[r²SCAN+rVV10, with HSE06's ε∞] Mg12Zn3TcTe16 (I-43m): highest vibration at Γ, with the longitudinal shift = 294 cm⁻¹